crystal & system & functional & remark & result \\
\hline
4H polytype of SiC (P6₃mc) with beryllium substituted for 6.25% of its carbon atoms (3.0×10²¹ dopants per cm³) & periodic array of neutral dopants, site beside 4 Si (quasi-cubic), at the undoped r2SCAN lattice, a competing form, moved to the site beside 4 Si (hexagonal), site symmetry 3m & r²SCAN & not checked against measurements & energy above the most stable configuration (3m site symmetry) 0.02 eV; average Be nearest-neighbor distance 2.030 Å; length of the shortest bond to beryllium 1.976 Å; d$_{max}$(Be–NN) 2.048 Å; Be off-center displacement 0.09 Å; total magnetization per dopant atom 0.63 μ_B \\
4H-SiC (P63mc) with Bi on 0.781% of the Si sites (3.8×10²⁰ cm⁻³) & periodic array of neutral dopants, site beside 4 C (quasi-cubic), at the undoped r2SCAN lattice, a competing form, moved to the site beside 4 C (hexagonal), site symmetry 3m & r²SCAN & not checked against measurements & energy above the most stable configuration (3m site symmetry) 0.09 eV; average Bi nearest-neighbor distance 2.146 Å; length of the shortest bond to bismuth 2.144 Å; d$_{max}$(Bi–NN) 2.151 Å; Bi off-center displacement 0.00 Å \\